{"formula": "InGaZnO4 (amorphous)", "case": "O atom (of a hydroxyl; neighbours Zn at 2.02 Å (which has 3 O), Zn at 2.14 Å (5 O), In at 2.37 Å (6 O); H at 0.966 Å; 0.97 Å from the defect) at interstitial H (charge -1; as a hydroxyl; nearest metals Zn at 2.5 Å, Ga at 2.7 Å, Zn at 2.7 Å, In at 2.8 Å and Zn at 2.8 Å)", "xc": "HSE06 ΔSCF on r2SCAN geometries", "remark": "a learned potential made the glass; metals trap two of the electrons, and in HSE06 such forms are almost never as stable as charge +1; includes a lasting rearrangement of the glass; without the cell's charged background, about 0.2 eV higher per unit of positive charge", "O 1s chemical shift in binding energy, referenced to the average of all O sites in the defect-free film [eV]": 0.99}